First-principles data

(Ge, Ti)-codoped t-ZrO2 (P42/nmc) with dopants on 3.12% and 3.12% of cation sites, respectively, σ = 0, single SQS configuration, Zr30GeTiO64 by HSE06 (remark: not checked against measurements) => pseudocubic lattice parameter, shortest axis 5.065 Å, second-longest pseudocubic lattice parameter 5.068 Å, largest pseudocubic lattice parameter 5.216 Å